Q: What does PET-OMat-S (machine-learned potential) give for P2-NaCoO2 (P6_3/mmc, #194)?
A: The bulk elastic modulus is 135 GPa.

Q: What does HSE06 give for Cd2TaN3 (C2/m, #12) (+2.4% [100] uniaxial strain) (remark: doubtful)?
A: The average electron effective mass is 0.33 m0.

Q: What does PET-OMat-S (machine-learned potential) give for Fe6AlGaSi4 (P6/mmm)?
A: The bulk elastic modulus is 173 GPa.

Task: estimate the HSEsol result for TiAu4 (I4/m, #87) (-2% biaxial strain parallel to (001)) (remark: doubtful: the average over energy may be far from the value at the Fermi level itself, and can even change the other way).
Answer: mean density of states in a window of roughly ±0.2 eV centred on E_F 0.358 states/eV per atom

Task: estimate the HSE06 result for CaZnV2O7 (C2, #5).
Answer: average distance from the Zn site to its 6 nearest neighbors 2.137 Å

Task: estimate the PBEsol result for h-WO3 (P6/mmm, #191) (under +3.38% shear between [1-100] and [0001]).
Answer: average electron effective mass 0.24 m0
Experimentally, unstrained WO3 (P21/c) has an electron mass of 0.9 m_e (298 K, approximate value).

Task: estimate the HSE06 result for Y4C3 (I-43d, #220) (P = 1.5 GPa).
Answer: lowest photon energy hν with α ≥ 10 μm⁻¹ 1.913 eV, R(589 nm) 40.32 %, refractive index n (λ = 589 nm) 4.343, extinction coefficient k at 589 nm 0.749, refractive index n (λ = 193 nm) 1.971 and extinction coefficient k at 193 nm 1.697

Task: estimate the TM result for B4N2PBi (Cm, #8).
Answer: mean density of states in a window of roughly ±0.2 eV centred on E_F 0.257 states/eV per atom